unsupported (110) nanosheet comprising 8 cationic layers of orthorhombic Pca21-ZrO2, unpassivated film, in-plane lattice biaxially strained by +3%, c is the polar axis / one-shot HSE06 on r2SCAN+rVV10 orbitals and geometries (remark: not checked against measurements; the k-mesh can miss a band edge) / ionisation energy I (mean of top and bottom faces) 6.84 eV / EA (average of both surfaces) 1.50 eV / calculated energy band gap (counting any surface states) 5.35 eV